DFT results

[rev-vdW-DF2] atomic F on the Si-terminated hexagonal MoSi2(10-11) surface, 1.4 F atoms/nm², most stable site: height of F above the clean surface's top atoms = 1.14 Å, distance from F to the nearest Si = 1.65 Å, Bader charge of F = -0.86 e
[rev-vdW-DF2] F(ads) on the (Si,Ti)-terminated (0001) face of Ti5Si3, weakest-bound F at 10.4 atoms/nm² (5/cell), most stable site, others still adsorbed (remark: metastable, as a structure with one of the layer's atoms under the surface lies lower): height of F above the clean surface's top atoms = 1.59 Å, distance from F to the nearest Si = 1.70 Å, distance from F to the nearest other F of the layer = 2.44 Å, Bader charge of F = -0.82 e
[rev-vdW-DF2] transition state for F diffusion into Pd(111), 1.7 fluorine atoms per square nanometre, between its most stable site on the surface and its most stable site 2.15 to 4.3 Å down (remark: the saddle leads to a state with a displaced host atom): height of F above the clean surface's top atoms = -0.10 Å, distance from F to the nearest Pd = 2.08 Å, Bader charge of F = -0.61 e